Calculated properties

r²SCAN+rVV10 run on Bi3Sn3La2 in No. 47 finished: spectral width of the indefinite-permittivity range = 0.00 eV, average interband contribution to Im(ε) in the 800–2500 nm range = 44
r2SCAN run on AgMg2Y in No. 63 finished: spectral width of the indefinite-permittivity range = 0.00 eV, average interband contribution to Im(ε) in the 800–2500 nm range = 41
r2SCAN run on AgLa8 in No. 139 finished: spectral width of the indefinite-permittivity range = 0.00 eV, average interband contribution to Im(ε) in the 800–2500 nm range = 70
r2SCAN run on AlZn4Ag5 in No. 123 finished: spectral width of the indefinite-permittivity range = 0.00 eV, average interband contribution to Im(ε) in the 800–2500 nm range = 12
r2SCAN run on In4PdSr in No. 63 finished: spectral width of the indefinite-permittivity range = 0.00 eV, average interband contribution to Im(ε) in the 800–2500 nm range = 46
r2SCAN run on Ga3Co2La3 in No. 12 finished: spectral width of the indefinite-permittivity range = 0.00 eV, average interband contribution to Im(ε) in the 800–2500 nm range = 39
r2SCAN run on La4Co2Cu in Cmcm finished: spectral width of the indefinite-permittivity range = 0.00 eV, average interband contribution to Im(ε) in the 800–2500 nm range = 48
r2SCAN run on SnYb in No. 123 finished: spectral width of the indefinite-permittivity range = 0.00 eV, average interband contribution to Im(ε) in the 800–2500 nm range = 39
r2SCAN run on La2AgZn2 in C2/m finished: spectral width of the indefinite-permittivity range = 0.00 eV, average interband contribution to Im(ε) in the 800–2500 nm range = 49
r2SCAN run on NbHfSc2O in No. 123 finished: spectral width of the indefinite-permittivity range = 0.00 eV, average interband contribution to Im(ε) in the 800–2500 nm range = 35
r2SCAN run on SnLaGe in No. 63 finished: spectral width of the indefinite-permittivity range = 0.00 eV, average interband contribution to Im(ε) in the 800–2500 nm range = 36
r2SCAN run on Ta3C2As in No. 194 finished: spectral width of the indefinite-permittivity range = 0.00 eV, average interband contribution to Im(ε) in the 800–2500 nm range = 55
r2SCAN run on PtCaSr2Ba in No. 123 finished: spectral width of the indefinite-permittivity range = 0.00 eV, average interband contribution to Im(ε) in the 800–2500 nm range = 26
r2SCAN run on AuAg4La5 in No. 123 finished: spectral width of the indefinite-permittivity range = 0.00 eV, average interband contribution to Im(ε) in the 800–2500 nm range = 22
r2SCAN run on Al3Zn4Ca2 in No. 64 finished: spectral width of the indefinite-permittivity range = 0.00 eV, average interband contribution to Im(ε) in the 800–2500 nm range = 61
r2SCAN run on Pd6GeBi in No. 123 finished: spectral width of the indefinite-permittivity range = 0.00 eV, average interband contribution to Im(ε) in the 800–2500 nm range = 33